- Rb5Au3 [P3m1]: DFT-PBEsol (remark: doubtful: it includes the strain energy of another functional's geometry) formation energy per atom -0.02 eV atom⁻¹
- rhombohedral ZnSnO3 [R3c], -1.2% biaxial strain in the (0001) plane: PW91 harmonic mean of the directional hole effective masses 2.025 m_e
- orthorhombic ZrCrMn [Amm2]: DFT-PBE net spin moment 0.00 μB/atom
- rhombohedral Al2NP [R3m]: PBE+D3(BJ) min. optical phonon freq. at Γ (imag. as negative) 150.0 1/cm
- orthorhombic MnWSi2 [Amm2]: PET-OMat-S (machine-learned potential) formation energy per atom -0.08 eV atom⁻¹
- scheelite HfGeO4: DFT-r2SCAN (remark: doubtful) harmonic mean of the directional hole effective masses 1.440 m_e
- trigonal Ru3SiGe4 [P3m1], -1.5% biaxial strain in the (0001) plane: DFT-r2SCAN electronic DOS in a window of about ±0.2 eV centered on the Fermi energy 0.695 states/eV per atom, strain energy per atom 4.393 meV per atom, mean biaxial stress (tension positive) -2.466 GPa
- trigonal SnCSi2O8 [P3m1], at 6 GPa: DFT-PBEsol lattice constant a 5.202 Å, cell length c 8.599 Å, calculated density 2.595 g/cc, mean NN distance 1.514 Å, shortest O–neighbor distance in the first coordination shell 1.353 Å, distance from O to its farthest first-shell neighbor 1.594 Å